amorphous Al2O3 on amorphous InGaZnO4, O atom (bonded to 1 Zn at 1.99 Å and 3 In at 2.15 to 2.22 Å; 3.2 Å from the defect's centre; 3.0 Å into the amorphous InGaZnO4 from the interface) at an O vacancy with added N (charge +1; 0.1 Å into the amorphous InGaZnO4 from the interface) in a stack by HSE06 (remark: one small model of the interface; includes a wider rearrangement of the stack) → IAO partial charge on O in the ground state -0.94 e